Simulation summary

According to TASK, a vacant Ge site near the interface between a SiO₂ layer and the underlying Si₀.₅Ge₀.₅(001) held at the in-plane lattice constant of Si (2.0 Å into the Si0.5Ge0.5 from interface 2, at a site bonded to 1 Ge + 3 Si) (remark: one site in one model; one charge is only metastable; a nearby site is lower; a lower state of another sort isn't counted; the defect moves or rebonds away from this site; includes a wider rearrangement of the stack; not converged with the cell's size; the same calculation in HSE06 missed its lab check) has a (-1/-2) charge transition level above the VBM of Si₀.₅Ge₀.₅ of 0.75 eV.
According to r²SCAN, the oxygen vacancy near the interface between HfO₂ and Ga-terminated GaAs(001) (3.5 Å into the amorphous HfO2 from interface 2, the lower cation-terminated (001) face of GaAs against HfO2, at a site bonded to 2 Hf) (remark: one site in one model; one charge is only metastable; includes a wider rearrangement of the stack; the defect moves or rebonds away from this site; a lower structure may be missing; the same calculation in HSE06 missed its lab check) has a (+2/+1) charge transition level above the VBM of GaAs of 2.29 eV.
At the LAK on r²SCAN geometries level, an In atom (neighbours O at 2.13, 2.20, 2.23 and 2.27 Å; H at 1.79 Å; nearest metal Ga at 2.97 Å; 1.79 Å from the defect) at an O vacancy with one H 2.7 Å away (charge 0; as H on metal; the missing O was bonded to 1 In, 1 Ga and 2 Zn; the metals nearest to the vacant site are Ga at 1.7 Å, In at 2.0 Å, Zn at 2.8 Å, Zn at 3.0 Å and Zn at 3.0 Å) in amorphous In-Ga-Zn oxide (In:Ga:Zn = 3:1:2) (remark: a learned potential made the glass; it may ionize in a larger cell; this form is never the stable one in HSE06) shows a s-orbital spin population in the atom's PAW sphere of 0.014 electrons, a p-projected spin density integrated over the atomic PAW sphere of 0.057 electrons and a net spin of d character in the atom's projector augmented-wave sphere of 0.015 electrons.
At the RPBE//r²SCAN+rVV10 level, the removal of one surface atom as H2O(g) on hydroxylated monoclinic ZrO₂(-111) with 4.5 μ-OH per nm², after adsorbing 3.0 HCl/nm² (1.33 nm² cell) (remark: not checked against measurements; a rebuilt layer, which a real surface needn't reach; an upper bound) shows a removal energy at the easiest site found, with any ligands taken from the surface of 0.77 eV.
According to PBEsol on r²SCAN geometries, Ga replacing Nb (Ga_{Nb}) in NbSi₂ (#180) (rich limits set by the pure elements or spontaneous vacancies, ignoring other compounds) (remark: not checked against measurements) has a Ga impurity formation energy in the Nb-rich limit, referenced to bulk Ga of 4.08 eV and a Ga impurity formation energy in the Si-rich limit, referenced to bulk Ga of 2.10 eV.
According to ωB97X-D3(BJ), the gas-phase oxidative addition of CH₃OH to Ru(CH₂CHCHCH₂)(CO)₂ to form RuH(CH₂CHCHCH₂)(CH₃O)(CO)₂ (remark: a species has a lower, rearranged form) has an entropy change of the reaction at 298 K and 1 bar of -169.1 J/(mol K) and a zero-point energy correction to the reaction enthalpy of -1.0 kJ mol⁻¹.
At the G0W0@ωB97X-D3(BJ)//ωB97X-D3(BJ) level, gaseous TiCl (name: titanium monochloride) (remark: not checked against measurements) shows an electron binding energy of occupied level 1, numbered downward from the highest with degenerate levels taken together of 7.1 eV, an electron binding energy of occupied level 2, numbered downward from the highest with degenerate levels taken together of 8.0 eV, an electron binding energy of occupied level 3, numbered downward from the highest with degenerate levels taken together of 10.9 eV, an electron binding energy of occupied level 4, numbered downward from the highest with degenerate levels taken together of 11.1 eV, an electron binding energy of occupied level 5, numbered downward from the highest with degenerate levels taken together of 11.8 eV and an electron binding energy of occupied level 6, numbered downward from the highest with degenerate levels taken together of 23.3 eV.
According to DD-r²SCAN, the vacancy-Zr pair (V_{Ga}–Zr_{Ga}) in β-Ga₂O₃ (#12) (on the Ga site with 4 O neighbours at a mean 1.84 Å and the Ga site with 4 O neighbours at a mean 1.84 Å, net spin 1 μB at charge +1 and 2 μB at charge 0, in a metastable form at charge +1) (remark: it has rearranged away from the named sites; one charge is never the lowest (negative U); may be a broken-symmetry spin state; its two charges lie on unlike sites) has an ε(+1/0) − E_v of 1.03 eV and an E_c − ε(+1/0) of 4.51 eV.